First-principles data

formula  case  theory  Si-Cl separation at the saddle point (bond formed in the reaction) [Å]  Cl-B separation at the saddle point (bond broken in the reaction) [Å]  lower-bound estimate of the imaginary harmonic frequency at the transition state [cm^-1]
(111) surface of silicon with one F atop every top-layer Si atom  etch step (*Si)3Si• + BCl3(g) → (*Si)3SiCl + BCl2(g) (the dangling bond taking Cl from BCl3), 1.15 nm² slab cell  r²SCAN+rVV10  2.16  2.39  199